Computed values

HSE06 + one-dimensional multiphonon theory run on cubic gallium(III) arsenide, Mo_i, net spin 2 μB at charge +2 and 1 μB at charge +1 (remark: from an extrapolated curve; such values missed their lab check badly, and real capture can be far faster) finished: hole capture cross section by direct multiphonon emission at room temperature for the defect in charge state +1 = 2.6e-16 cm², hole capture cross section by direct multiphonon emission at 150 K for the defect in charge state +1 = 3.4e-17 cm², hole capture cross section by direct multiphonon emission at 450 K for the defect in charge state +1 = 6.3e-16 cm², C_p (300 K, direct multiphonon capture, defect charge q = +1 before capture) = 4.1e-09 cm³/s, local Arrhenius activation energy of the cross-section for capturing a hole at charge +1, near 300 K = 0.07 eV
DD-r2SCAN + one-dimensional multiphonon theory with HSE06 coupling run on 4H-silicon carbide, (F_i–C_Si) defect complex, on the hexagonal site of Si, net spin 0 μB at charge +1 and 1 μB at charge 0 (remark: one charge is never the lowest (negative U); from an extrapolated curve; other routes probably dominate; such values missed their lab check badly, and real capture can be far faster) finished: electron trapping cross-section at room temperature, direct multiphonon mechanism, trap charge +1 before capture = 1.2e-16 cm²